| crystal | space group | case | theory | E_vac − E_F [eV] |
|---|---|---|---|---|
| Zr2Tc2C3 | C2/m | (201) surface | GGA-PBEsol | 4.21 |
| (101)-oriented BiO2Sc2 surface | I4/mmm, #139 | - | r²SCAN | 4.05 |
| YPt2Be2 | I4/mmm | (103) surface | LDA | 4.36 |
| (11-2)-oriented MoZr5 surface | C2/m, #12 | - | r²SCAN | 4.02 |
| (01-12)-oriented Al2Hf3Mo surface | P-3m1, #164 | - | r²SCAN | 4.44 |
| (170)-oriented Ag3Li4Se surface | Cmcm, #63 | - | r²SCAN | 2.94 |
| (0001)-oriented BiMg2N surface | P63/mmc, #194 | - | r²SCAN | 4.35 |
| (221)-oriented NZr2 surface | P42/mnm, #136 | - | r²SCAN | 3.15 |
| (210)-oriented B2NbTa2 surface | Cmmm, #65 | - | r²SCAN | 4.19 |
| (010)-oriented LaLiMg2 surface | Cmcm, #63 | - | r²SCAN | 2.88 |
| (114)-oriented NbRu2Ti surface | P4/mmm, #123 | - | GGA-PBEsol | 3.99 |
| (116)-oriented Ba3La2Te10 surface | I4/mmm, #139 | - | r²SCAN+rVV10 | 4.21 |